Relaxed structures from a DFT study of interstitial O near the interface of HfSiO4 on Si(001)

They can include metastable forms and reference structures, such as a clean host or a free molecule. Learned potentials proposed many of the starting structures, and made any amorphous part.

A periodic cell (H8Hf38O177Si246), relaxed in HSE06:
469
Lattice="10.8885 10.8885 0 -10.8885 10.8885 0 -1.2979 0.0441 32.6726" pbc="T T T"
O 1.209 3.884 0.057
O 3.623 6.8 0.079
O 9.29 12.316 0.141
O 1.203 14.818 0.094
O 3.609 17.706 0.096
O -1.627 12.305 0.157
Si 0.273 5.18 0.441
Si 4.847 5.753 0.438
Si 5.654 10.227 0.438
Si 4.831 16.655 0.449
Si -5.256 10.243 0.463
Si 0.254 16.106 0.475
Si 7.452 8.638 0.634
Si -3.461 8.654 0.644
Si -2.767 13.379 0.635
Si 8.141 13.378 0.619
Si 2.57 7.901 0.714
Si -0.527 11.222 0.704
Si 10.376 11.228 0.706
Si 2.558 18.809 0.733
Si 2.294 2.855 0.755
Si 2.285 13.769 0.761
Si -1.548 4.173 1.732
Si 6.525 12.112 1.734
Si -1.55 15.058 1.742
Si -4.433 6.869 1.804
Si 6.469 6.858 1.796
Si 3.871 9.503 1.834
Si -4.385 12.12 1.774
Si 3.858 4.132 1.899
Si -7.037 9.521 1.866
Si -1.698 9.566 1.893
Si 9.204 9.566 1.889
Si 3.849 15.035 1.912
Si 1.126 6.676 2.027
Si 1.054 1.405 2.068
Si 1.054 12.289 2.052
Si 1.116 17.607 2.071
Si -2.991 5.484 3.094
Si 5.243 13.565 3.104
Si -2.986 16.366 3.102
Si -0.326 8.109 3.162
Si -8.408 10.876 3.248
Si 2.497 10.857 3.199
Si -5.68 13.563 3.158
Si -0.32 19.057 3.232
Si -0.301 2.845 3.297
Si -5.757 8.146 3.294
Si 5.142 8.136 3.278
Si -3.017 10.918 3.301
Si 7.873 10.912 3.276
Si -0.296 13.724 3.298
Si 2.522 5.407 3.38
Si 2.507 16.306 3.406
Si 1.12 9.42 4.465
Si 3.886 12.244 4.499
Si -4.3 14.953 4.505
Si 6.57 14.968 4.491
Si -1.689 6.815 4.564
Si -4.381 9.534 4.628
Si 6.525 9.519 4.608
Si -7.07 12.271 4.583
Si -1.629 12.303 4.624
Si 9.23 12.314 4.604
Si -1.679 17.693 4.573
Si 1.086 20.409 4.579
Si 1.09 4.099 4.687
Si 3.844 6.8 4.687
Si 1.088 14.966 4.707
Si 3.824 17.713 4.707
Si -0.218 10.788 5.789
Si 5.175 10.901 5.942
Si 10.617 10.92 5.92
Si 2.554 13.563 5.888
Si -5.655 16.3 5.944
Si 5.222 16.313 5.945
Si 2.451 2.708 5.986
Si -0.306 5.489 5.958
Si -3.01 8.177 5.971
Si 2.441 8.168 5.965
Si 7.878 8.161 5.966
Si -5.735 10.915 5.97
Si -2.986 13.658 5.987
Si 7.881 13.659 5.954
Si -0.31 16.368 5.989
Si 2.426 19.086 5.997
Si 1.295 12.007 7.08
Si -1.648 4.119 7.329
Si -4.352 6.804 7.34
Si 1.056 6.839 7.314
Si 6.497 6.834 7.339
Si 3.822 9.53 7.308
Si -7.099 9.566 7.345
Si -1.609 9.568 7.27
Si 9.251 9.556 7.28
Si -9.812 12.247 7.335
Si -4.371 12.291 7.31
Si 6.52 12.282 7.294
Si -7.065 14.985 7.301
Si 3.824 14.97 7.292
Si 1.049 17.733 7.329
Si -1.764 15.13 7.377
O 0.193 12.901 7.847
Si 2.441 5.472 8.636
Si -2.988 10.932 8.641
Si 7.881 10.909 8.638
Si 2.429 16.35 8.636
Si -0.286 2.744 8.68
Si -2.996 5.463 8.716
Si -5.733 8.183 8.686
Si -0.29 8.207 8.66
Si 5.145 8.186 8.686
Si 2.497 10.848 8.697
Si -8.458 10.911 8.72
Si -5.722 13.645 8.678
Si 5.176 13.639 8.664
Si -0.298 19.102 8.675
Si -3.083 16.435 8.759
Si -0.543 13.869 8.904
Si -1.678 1.379 10.018
Si 1.1 4.119 10.013
Si -7.122 6.818 10.028
Si 3.748 6.84 10.036
Si -1.637 6.86 10.037
Si -4.341 9.562 10.016
Si 1.048 9.553 10.039
Si 6.524 9.569 10.025
Si -7.073 12.297 10.034
Si 3.809 12.303 10.014
Si -4.38 4.099 10.058
Si -9.83 9.537 10.06
Si -1.786 12.31 10.13
Si -4.42 15.01 10.085
Si 1.077 15.083 10.087
Si -1.659 17.78 10.06
Si -3.043 2.709 11.412
Si -5.754 5.478 11.396
Si -0.259 5.496 11.359
Si -8.474 8.171 11.425
Si -3.006 8.201 11.41
Si 2.397 8.194 11.423
Si -11.214 10.907 11.375
Si -5.71 10.932 11.377
Si -0.336 10.929 11.367
Si 5.165 10.947 11.375
Si -8.405 13.68 11.384
Si 2.469 13.682 11.376
Si -5.784 16.388 11.418
Si -0.287 16.44 11.417
Si -3.024 19.112 11.432
Si -3.13 13.629 11.498
Si -1.648 4.128 12.649
Si -9.796 12.28 12.626
Si 1.085 12.286 12.628
Si -4.402 6.842 12.748
Si -7.064 9.564 12.705
Si 3.815 9.576 12.706
Si -1.67 15.034 12.678
Si 1.055 6.82 12.81
Si -1.668 9.576 12.784
Si 6.474 12.259 12.834
Si -7.084 15.026 12.831
Si 3.817 15.02 12.811
Si -4.413 17.741 12.762
Si 1.055 17.734 12.846
Si -1.672 20.473 12.803
Si -4.462 12.255 12.883
Si -0.242 2.771 13.92
Si -0.251 13.664 13.922
Si -3.043 5.414 14.027
Si -8.453 10.942 13.993
Si 2.43 10.948 13.995
Si -0.336 8.189 14.146
Si -5.727 8.254 14.127
Si 5.151 8.267 14.133
Si -3.058 16.319 14.053
Si 2.448 5.496 14.2
Si -3.06 10.874 14.202
Si 7.829 10.884 14.207
Si 5.14 13.65 14.229
Si 2.458 16.376 14.193
Si -0.336 19.099 14.177
Si -5.777 13.655 14.266
Si -1.593 1.468 15.28
Si -1.599 12.352 15.277
Si 1.04 4.055 15.408
Si -1.814 6.841 15.413
Si -9.746 9.591 15.397
Si 1.136 9.574 15.376
Si 1.043 14.943 15.403
Si -1.815 17.74 15.432
Si -7.039 6.885 15.53
Si 3.844 6.893 15.534
Si -7.25 12.282 15.511
Si 3.656 12.29 15.493
Si -4.291 4.087 15.556
Si -4.303 14.981 15.576
Si -4.378 9.498 15.674
Si 6.506 9.507 15.676
Si -0.516 5.32 16.567
Si -11.037 11.105 16.587
Si -0.148 11.094 16.568
Si -0.512 16.207 16.569
Si -5.272 5.887 16.692
Si -5.28 16.788 16.703
Si -2.541 2.984 16.79
Si -8.159 8.541 16.812
Si 2.722 8.547 16.808
Si -6.006 10.799 16.817
Si 4.879 10.806 16.815
Si -2.543 13.87 16.791
Si -3.572 7.553 16.879
Si -8.904 13.346 16.882
Si 1.991 13.341 16.869
Si -3.576 18.452 16.887
O -1.542 4.222 17.228
O -1.535 15.102 17.223
O 0.885 12.165 17.318
O -10.022 12.187 17.352
O -7.052 9.651 17.516
O 3.825 9.662 17.51
H -0.915 10.35 17.596
H -0.923 21.242 17.602
O 0.295 6.198 17.66
O 0.302 17.078 17.666
O -2.692 2.072 18.102
H -5.656 5.52 18.076
O -5.542 11.706 18.107
O 5.341 11.71 18.107
O -2.69 12.959 18.104
H -5.67 16.433 18.089
O -8.816 8.209 18.271
O 2.065 8.218 18.268
O -8.538 13.873 18.364
O 2.341 13.863 18.357
O -3.258 7.543 18.488
O -3.267 18.444 18.497
Hf 0.578 7.175 19.297
Hf 0.582 18.061 19.3
O -7.741 11.543 19.62
O 3.147 11.546 19.625
Si -6.11 11.897 19.604
Si 4.778 11.897 19.606
O -0.978 8.569 19.767
O -11.219 11.346 19.833
O -0.329 11.347 19.83
O -0.974 19.456 19.769
Hf -7.695 9.426 19.887
Hf 3.189 9.428 19.884
Hf -2.062 1.735 19.956
O -1.079 5.894 20.009
Hf -2.062 12.623 19.958
Hf -9.372 13.002 19.988
Hf 1.518 13.005 19.993
O -1.08 16.783 20.01
O -6.742 7.742 20.075
O 4.142 7.744 20.07
O -0.122 3.267 20.155
O -5.807 13.347 20.22
O 5.082 13.347 20.223
O -0.123 14.157 20.157
O 1.945 6.262 20.304
O -9.622 9.23 20.321
O 1.264 9.229 20.324
O -3.393 11.291 20.306
O 7.494 11.293 20.305
O -6.555 15.948 20.25
O 4.337 15.948 20.253
O 1.947 17.149 20.31
Hf -2.65 7.299 20.357
Hf -2.649 18.191 20.36
O -2.565 3.65 20.454
Si -0.235 9.852 20.498
O -5.695 10.548 20.472
O 5.194 10.549 20.471
O -2.566 14.539 20.455
Si -0.232 20.74 20.5
Si -1.176 4.399 20.724
Si 3.51 6.384 20.721
Si -1.178 15.288 20.725
Si 3.512 17.271 20.726
Si -6.646 14.521 21.003
Si 4.245 14.521 21.007
O -8.184 14.073 21.09
O 2.705 14.077 21.09
O -3.301 8.994 21.265
O 7.591 8.998 21.269
Si -4.273 10.37 21.44
Si 6.615 10.372 21.44
O -3.836 6.238 21.66
O -3.836 17.129 21.659
O -9.505 11.847 21.886
O 1.381 11.849 21.887
O 3.162 9.772 22.049
O -1.563 1.661 22.106
O -7.726 9.77 22.051
O -0.622 9.913 22.058
O -1.565 12.55 22.108
O -0.618 20.798 22.06
O -0.93 4.744 22.295
O -7.274 6.597 22.302
O 3.612 6.599 22.297
O -1.6 7.369 22.343
O -0.932 15.633 22.297
O -1.601 18.259 22.347
O -5.983 14.774 22.494
O 4.906 14.773 22.498
O -5.156 9.25 22.605
O 5.733 9.252 22.604
Si -8.229 11.19 22.713
Si 2.658 11.191 22.712
O -3.974 11.454 22.657
O 6.914 11.458 22.657
O -7.066 12.247 22.928
O 3.818 12.251 22.929
Si -2.874 12.557 23.126
Si 8.017 12.558 23.124
Si -1.231 6.047 23.218
Hf -3.546 8.009 23.189
Si -1.233 16.936 23.22
Hf -3.546 18.9 23.191
Hf -4.331 5.043 23.326
Hf -6.759 8.2 23.33
Hf 4.128 8.202 23.325
Hf -11.076 11.286 23.31
Hf -0.19 11.286 23.311
Hf -4.332 15.934 23.323
O -3.551 3.11 23.37
O -3.559 13.995 23.369
O -5.154 6.967 23.889
O 5.733 6.968 23.886
O -8.804 7.99 24.033
O 2.086 7.991 24.032
O -2.639 5.909 24.051
O -9.048 10.901 24.094
O 1.839 10.901 24.093
O -2.641 16.796 24.052
O 0.041 6.196 24.175
Hf -6.312 13.575 24.195
Hf 4.566 13.578 24.201
O 0.039 17.083 24.178
O 8.906 11.885 24.35
O -1.984 11.884 24.351
O -3.038 9.131 24.662
O 7.848 9.132 24.665
Si 1.337 6.821 24.885
Si 1.335 17.709 24.887
O -0.24 10.031 24.951
O -5.215 12.2 25.02
O 5.664 12.202 25.021
O -0.239 20.92 24.951
O -5.265 4.386 25.163
O 2.429 5.665 25.222
O -6.926 9.21 25.177
O 3.966 9.216 25.17
O -5.26 15.275 25.161
O 2.424 16.553 25.226
O -7.87 14.013 25.323
O 3.008 14.013 25.331
Hf -9.152 9.436 25.722
Hf 1.736 9.436 25.72
Hf -2.031 10.317 25.799
Hf 8.858 10.32 25.798
Si 2.531 4.388 26.208
O 0.953 7.685 26.196
Si 2.523 15.279 26.217
O 0.951 18.574 26.197
Si -4.978 11.987 26.578
Si 5.907 11.988 26.58
Si -6.372 9.275 26.703
Si 4.52 9.274 26.695
O 1.079 4.258 26.936
O -3.447 11.56 26.92
O 7.44 11.565 26.917
O 1.073 15.153 26.947
O -1.063 1.169 26.964
O -1.063 12.058 26.966
O -5.254 8.167 27.076
O 5.637 8.164 27.066
O -5.832 10.736 27.078
O 5.06 10.733 27.082
Hf -5.178 4.424 27.211
O -9.695 10.632 27.21
O 1.198 10.638 27.207
Hf -5.171 15.311 27.208
O -5.252 13.385 27.3
O 5.629 13.386 27.302
O -1.911 9.176 27.413
O -7.293 15.495 27.442
O 3.59 15.5 27.449
O -1.908 20.071 27.415
O -7.737 9.115 27.534
O 3.153 9.112 27.524
O -3.26 4.714 27.728
O -3.255 15.601 27.738
Si -10.685 11.658 27.828
Si 0.204 11.658 27.828
O -9.76 12.894 28.403
O 1.124 12.895 28.411
O -5.706 6.142 28.65
Si 5.793 7.647 28.619
Si -5.1 7.651 28.629
O -5.698 17.025 28.64
Hf -2.482 11.977 28.681
Hf 8.407 11.978 28.678
Hf 0.6 4.084 28.777
Hf 0.597 14.973 28.789
O -1.319 3.203 28.876
Si -2.418 8.888 28.909
O -1.32 14.088 28.888
Si -2.416 19.779 28.909
Si -2.238 4.592 28.972
O -0.918 5.598 29.047
O -3.516 7.685 28.997
Si -2.241 15.476 28.988
O -3.513 18.575 28.991
O -7.347 11.728 29.073
O 3.53 11.727 29.072
O -0.922 16.483 29.072
O -11.479 11.186 29.192
O -0.589 11.18 29.192
O -3.042 10.262 29.476
O 7.847 10.263 29.477
O 1.621 5.702 29.639
O -5.992 8.561 29.597
O 4.895 8.552 29.585
Si -8.579 12.574 29.579
Si 2.304 12.573 29.587
O -5.628 14.693 29.552
O 5.259 14.701 29.554
Hf 3.685 5.03 29.704
Hf -7.542 9.779 29.688
Hf 3.347 9.773 29.672
Hf 3.68 15.923 29.713
O 1.615 16.591 29.656
O -1.091 8.495 29.825
O -3.71 12.959 29.786
O 7.178 12.965 29.776
O -1.089 19.385 29.828
O -9.274 8.771 29.938
O 1.612 8.776 29.924
O -8.481 14.186 29.889
O 2.407 14.186 29.895
O -3.156 4.55 30.316
O -3.162 15.431 30.33
Si -4.327 3.4 30.425
Hf 0.175 7 30.391
Si -4.332 14.28 30.433
Hf 0.17 17.89 30.412
O -9.306 11.539 30.601
O 1.575 11.545 30.616
Hf -10.695 10.086 30.744
Hf 0.191 10.085 30.746
O 3.986 5.364 31.593
O 3.866 10.25 31.566
O -7.036 10.26 31.586
O 3.97 16.263 31.604
O -0.925 6.058 31.714
O -0.943 16.975 31.743
H -4.332 8.297 31.949
H 6.589 8.276 31.944
O -4.755 14.067 31.969
O 6.148 14.076 31.961
O 0.42 8.395 32.051
O -11.895 10.773 32.079
O -1.028 10.764 32.073
O 0.414 19.296 32.064
H -9.189 13.067 32.348
H 1.683 13.117 32.333
